1. Ir-on-Ir(111) thermal ALD recipe with the pulse order Ir(C5H4C2H5)(CO)2 → H2O2, doses: 10 Pa for 2 s then 100 Pa for 10 s, with 5 s purges: a mean-field microkinetic model on optB88-vdW//rev-vdW-DF2 (worse than guessing on published processes) (remark: this model missed its lab check; the precursor already loosens a ligand as it lands; the model has no sink for the precursor's carbon, so any that stays limits growth; unlimited, CVD-like growth from an endless supply of gas, with solid C favoured) net Ir growth per cycle (300 °C) 210 atoms/nm²
2. two-step thermal ALD of IrSi on the Si termination of IrSi(011) (axis convention b < a < c) with the (C5H5)Ir(CO)2 half-cycle followed by the Si2H6 half-cycle, doses: 10 Pa for 2 s then 100 Pa for 10 s, with 5 s purges: a mean-field microkinetic model on RPBE//rev-vdW-DF2 (worse than guessing on published processes) (remark: this model missed its lab check; growth from the precursor alone may be false; the precursor already loosens a ligand as it lands; the model has no sink for the precursor's carbon, so any that stays limits growth; no growth of IrSi, with solid SiC favoured; that may be false, as this functional puts deposition too far uphill) net Ir growth per cycle (200 °C) 0.00 atoms/nm², net Si growth per cycle (200 °C) 0.00 atoms/nm²